First-principles data

MACE-MPA-0 (machine-learned potential) gives the cadmium mercury zinc selenide Cd2HgZnSe4 (space group No. 6) (remark: without LO-TO splitting) a highest optical phonon frequency at Γ of 185 cm^-1.
PET-OMAD-S (machine-learned potential) gives InB2P2Sb (space group No. 156) (remark: without LO-TO splitting) a highest optical phonon frequency at Γ of 713 cm^-1.
GGA-PBEsol predicts that intermetallic CrAu3 (space group No. 221) (remark: without LO-TO splitting) has a highest optical phonon frequency at Γ of 185 cm^-1.
PET-OMat-S (machine-learned potential) gives an isolated sheet of CdSnSeTe (+2% in-plane biaxial strain) (remark: without LO-TO splitting) a highest optical phonon frequency at Γ of 158 cm^-1.
GGA-PBEsol predicts that intermetallic Ni6CuAgGa4 (space group No. 139) (remark: without LO-TO splitting) has a highest optical phonon frequency at Γ of 263 cm^-1.
GGA-PBEsol gives Cd2PCl (space group No. 160) (remark: without LO-TO splitting) a highest optical phonon frequency at Γ of 300 cm^-1.
PET-MAD-S 1.6 (machine-learned potential) predicts that the zirconium copper nitride Zr3CuN (space group No. 63) (remark: without LO-TO splitting) has a highest optical phonon frequency at Γ of 495 cm^-1.
LDA gives intermetallic PtNi7 (space group No. 187) (remark: without LO-TO splitting) a highest optical phonon frequency at Γ of 302 cm^-1.
PET-OMat-S (machine-learned potential) predicts that Lu8AsP3Sb4 (space group No. 139) (remark: without LO-TO splitting) has a highest optical phonon frequency at Γ of 231 cm^-1.
GGA-PBEsol gives intermetallic W5Al (space group No. 12) (remark: without LO-TO splitting) a highest optical phonon frequency at Γ of 323 cm^-1.
PET-MAD-S 1.6 (machine-learned potential) predicts that Ti5TeS3 (space group Cm) (remark: without LO-TO splitting) has a highest optical phonon frequency at Γ of 370 cm^-1.
PET-OMAD-S (machine-learned potential) predicts that the gold silver antimonide Au2Ag6Sb (space group No. 71) (remark: without LO-TO splitting) has a highest optical phonon frequency at Γ of 159 cm^-1.
rVV10 gives C6H5N3OS (space group No. 4) (remark: without LO-TO splitting) a highest optical phonon frequency at Γ of 3128 cm^-1.
MACE-MPA-0 (machine-learned potential) predicts that Ta4GaGeC2 (space group No. 187) (remark: without LO-TO splitting) has a highest optical phonon frequency at Γ of 561 cm^-1.
GGA-PBEsol gives intermetallic MnCr5 (space group No. 65) (remark: without LO-TO splitting) a highest optical phonon frequency at Γ of 327 cm^-1.
MACE-MPA-0 (machine-learned potential) predicts that V7Si (space group I4/mmm) (remark: without LO-TO splitting) has a highest optical phonon frequency at Γ of 295 cm^-1.
rVV10 predicts that C8H8BrNO2 (space group No. 4) (at 2 GPa) (remark: without LO-TO splitting) has a highest optical phonon frequency at Γ of 3498 cm^-1.
PET-OMat-S (machine-learned potential) predicts that the niobium tantalum carbide Nb2TaC2 (space group No. 15) (remark: without LO-TO splitting) has a highest optical phonon frequency at Γ of 684 cm^-1.
HSE06 gives the cobalt gallium carbide Co3GaC (space group No. 221) (remark: without LO-TO splitting) a highest optical phonon frequency at Γ of 617 cm^-1.
GGA-PBEsol predicts that intermetallic Ag8CuBi3 (space group No. 156) (remark: without LO-TO splitting) has a highest optical phonon frequency at Γ of 210 cm^-1.
PET-OMat-S (machine-learned potential) gives the copper aluminum tin selenide CuAlSnSe4 (space group No. 74) (remark: without LO-TO splitting) a highest optical phonon frequency at Γ of 308 cm^-1.
r²SCAN gives TaO2 (space group I41/a) (remark: without LO-TO splitting) a highest optical phonon frequency at Γ of 790 cm^-1.
PET-MAD-S 1.6 (machine-learned potential) predicts that Pb7S6Se (space group R-3) (remark: without LO-TO splitting) has a highest optical phonon frequency at Γ of 208 cm^-1.
MACE-MPA-0 (machine-learned potential) gives intermetallic BaCu2Ga2 (space group No. 129) (remark: without LO-TO splitting) a highest optical phonon frequency at Γ of 176 cm^-1.
SevenNet-0 (machine-learned potential) predicts that the cadmium osmium chloride CdOsCl6 (space group No. 148) (remark: without LO-TO splitting) has a highest optical phonon frequency at Γ of 335 cm^-1.
PET-MAD-S 1.6 (machine-learned potential) predicts that the copper gold antimonide Cu2Au3Sb (space group No. 65) (remark: without LO-TO splitting) has a highest optical phonon frequency at Γ of 141 cm^-1.
SevenNet-0 (machine-learned potential) gives Na2SnH5F (space group No. 107) (remark: doubtful: it relaxed to a cell whose proportions differ from the given one's by over 8%; without LO-TO splitting) a highest optical phonon frequency at Γ of 1528 cm^-1.
optB88-vdW predicts that an isolated sheet of dipotassium oxide (remark: without LO-TO splitting) has a highest optical phonon frequency at Γ of 310 cm^-1.
SevenNet-0 (machine-learned potential) predicts that intermetallic FePd8 (space group No. 139) (remark: without LO-TO splitting) has a highest optical phonon frequency at Γ of 176 cm^-1.
GGA-PBEsol predicts that CeRu2BP (space group No. 63) (remark: without LO-TO splitting) has a highest optical phonon frequency at Γ of 828 cm^-1.
HSE06 predicts that TaSnSe2 (space group P63/mmc) (remark: without LO-TO splitting) has a highest optical phonon frequency at Γ of 288 cm^-1.
SevenNet-0 (machine-learned potential) gives Mg3Y2LuN3O3 (space group C2/m) (remark: without LO-TO splitting) a highest optical phonon frequency at Γ of 558 cm^-1.